Calculated properties

LAK run on hcp nickel in P6_3/mmc, under +0.75% shear between [0001] and [1-100] finished: DOS within ~0.2 eV of E_F = 0.996 states/eV per atom, Fermi velocity averaged over the Fermi surface = 3.801 10⁵ m/s, spin polarisation near the Fermi level = -74.79 %, largest single-site spin moment (m_max) = 0.778 μ_B; vs observed: unstrained Ni (fcc, Fm-3m): ordered moment 0.6 μB (for Ni, 0 K, neutron diffraction)
DFT (LDA) run on CuInSn2O6 in R3, uniaxially strained by -3% along [0001] finished: DOS within ~0.2 eV of E_F = 0.738 states/eV per atom
r2SCAN+SOC run on Nb6ZnBi2 in P-62m, at the lattice parameters of Zr6ZnBi2 finished: DOS within ~0.2 eV of E_F = 0.737 states/eV per atom
DFT-HSE06 run on Zr2C in P-3m1 finished: DOS within ~0.2 eV of E_F = 0.415 states/eV per atom, Fermi velocity averaged over the Fermi surface = 4.225 10⁵ m/s
r2SCAN+rVV10 run on Hf3Cu in P4/mmm finished: DOS within ~0.2 eV of E_F = 0.785 states/eV per atom, Fermi velocity averaged over the Fermi surface = 2.798 10⁵ m/s
HSE12s run on delafossite PdCoO2 in R-3m finished: DOS within ~0.2 eV of E_F = 0.071 states/eV per atom
DFT (LDA) run on YCo2P2 in I4/mmm finished: DOS within ~0.2 eV of E_F = 0.586 states/eV per atom, spin polarisation near the Fermi level = 0.27 %, shear modulus (VRH average) = 115.3 GPa, Young's modulus (Voigt–Reuss–Hill average) = 284.1 GPa, elastic stiffness c11 = 333.0 GPa, elastic stiffness c12 = 82.34 GPa
DFT-r2SCAN run on Y2RuZnC in P4/mmm, +2% biaxial strain in the (100) plane finished: DOS within ~0.2 eV of E_F = 0.276 states/eV per atom, strain energy = 15.48 meV atom⁻¹, mean biaxial stress (tension positive) = 6.217 GPa
r2SCAN+rVV10 run on TiHf5NiPt in Pmm2 finished: DOS within ~0.2 eV of E_F = 1.112 states/eV per atom
DFT-PBEsol run on NbPd2 in Immm, under 12 GPa pressure finished: DOS within ~0.2 eV of E_F = 0.574 states/eV per atom, Fermi velocity averaged over the Fermi surface = 5.940 10⁵ m/s
DFT-r2SCAN run on Sr2Cr3O5 in Cmmm finished: DOS within ~0.2 eV of E_F = 0.220 states/eV per atom, spin polarisation near the Fermi level = 78.44 %, largest single-site spin moment (m_max) = 3.551 μ_B
DFT-r2SCAN run on RuCu3Al6 in P3m1 finished: DOS within ~0.2 eV of E_F = 0.194 states/eV per atom, shear modulus (VRH average) = 85.10 GPa, Young's modulus (Voigt–Reuss–Hill average) = 208.4 GPa, elastic stiffness c11 = 237.9 GPa, elastic stiffness c12 = 81.40 GPa, elastic stiffness c13 = 49.45 GPa
r2SCAN+rVV10 run on MnAu6Ag2 in C2/m, biaxially strained by +2.4% in the (100) plane finished: DOS within ~0.2 eV of E_F = 0.285 states/eV per atom, spin polarisation near the Fermi level = 1.09 %, largest single-site spin moment (m_max) = 4.420 μ_B
SCAN run on BaLaTi2C5 in P4/mmm finished: DOS within ~0.2 eV of E_F = 0.425 states/eV per atom
vdW-DF2 run on Ca2PtAu in Amm2, +1.2% uniaxial strain along [100] finished: DOS within ~0.2 eV of E_F = 0.387 states/eV per atom, Fermi velocity averaged over the Fermi surface = 6.397 10⁵ m/s, strain energy = 0.406 meV atom⁻¹, stress along the uniaxial loading direction (positive for tension) = 0.504 GPa
MS-B86bl run on SrPdAgAsSb in P4/nmm, at the lattice parameters of SrPdCuAsSb finished: DOS within ~0.2 eV of E_F = 0.341 states/eV per atom
HSE12s run on MnCoP in P-62m, at the lattice parameters of MnRhP finished: DOS within ~0.2 eV of E_F = 0.526 states/eV per atom, spin polarisation near the Fermi level = -45.07 %, largest single-site spin moment (m_max) = 4.465 μ_B
vdW-DF3-opt1 run on Pd6Cu in R-3 finished: DOS within ~0.2 eV of E_F = 1.825 states/eV per atom
WC run on AuH in P6_3mc finished: DOS within ~0.2 eV of E_F = 0.120 states/eV per atom
revTPSS run on TaWMo2C4 in P3m1 finished: DOS within ~0.2 eV of E_F = 0.347 states/eV per atom
rev-vdW-DF2 run on AuAl in P21/m, +1.5% uniaxial strain along [001] finished: DOS within ~0.2 eV of E_F = 0.242 states/eV per atom
DFT (LDA) run on LaCuO3 in R-3c finished: DOS within ~0.2 eV of E_F = 0.276 states/eV per atom
r2SCAN-L run on Ta2WMoN4 in P3m1 finished: DOS within ~0.2 eV of E_F = 0.314 states/eV per atom
HSEsol run on InB3NP3 in Pm, under 12 GPa pressure finished: DOS within ~0.2 eV of E_F = 0.155 states/eV per atom